Task: estimate the r2SCAN result for Mo4GaAlC2 in P-6m2.
Answer: EFG V_zz (Ga) -12.5 ×10²¹ V/m², EFG asymmetry parameter η at the Ga site 0.00, Ga NQCC (absolute value) 51.6 MHz, highest zero-field quadrupole resonance frequency of the Ga nuclei 25.8 MHz, EFG V_zz (Al) -4.01 ×10²¹ V/m² and EFG asymmetry parameter η at the Al site 0.00

Q: What does r2SCAN+rVV10 give for SnSiTe3 in C2/m?
A: The EFG V_zz (Sn) is 10.4 ×10²¹ V/m², the EFG asymmetry parameter η at the Sn site is 0.92, the EFG V_zz (Si) is -1.19 ×10²¹ V/m² and the EFG asymmetry parameter η at the Si site is 0.96.